{"compound": "cubic aluminum arsenide", "system": "+1% biaxial strain in the (001) plane", "expt.": "unstrained AlAs (F-43m): smallest direct gap 3.01 eV (300 K)", "method": "HSE06@PBE", "theoretical direct band gap [eV]": 2.382}
{"compound": "B1 scandium mononitride", "expt.": "Debye temperature 721 K", "method": "PBEsol", "longitudinal acoustic velocity (polycrystalline average) [km/s]": 9.985, "transverse sound velocity v_t of the polycrystalline aggregate [km/s]": 6.176, "Debye temperature from elastic constants [K]": 906.8}